Simulation summary

ScAlCO (space group P6₃mc) | TASK | computed direct–fundamental bandgap difference (TASK) 1.26 eV
DyAlCO (space group P6₃mc) | TASK (remark: 4f levels left out) | computed direct–fundamental bandgap difference (TASK) 0.90 eV
Zn(C₃H₂O₂N₃)(HCO₂) (space group Pca2₁) | TASK | computed direct–fundamental bandgap difference (TASK) 0.00 eV
cubic BTO (space group Pm-3m) | TASK | computed direct–fundamental bandgap difference (TASK) 0.11 eV
barium zincate (space group P3₁21) | TASK | computed direct–fundamental bandgap difference (TASK) 0.02 eV
strontium zinc oxide (space group P3₁21) | TASK | computed direct–fundamental bandgap difference (TASK) 0.01 eV
aluminium arsenate (space group P3₁21) | TASK | computed direct–fundamental bandgap difference (TASK) 0.06 eV
rock-salt strontia (space group Fm-3m) | TASK | computed direct–fundamental bandgap difference (TASK) 0.08 eV
dolomite-type barium titanium borate | TASK | computed direct–fundamental bandgap difference (TASK) 0.03 eV
SrMgO2 (space group P3121) | TASK | computed direct–fundamental bandgap difference (TASK) 0.13 eV
AuIn₃O₆ (space group P-1) | TASK | computed direct–fundamental bandgap difference (TASK) 0.10 eV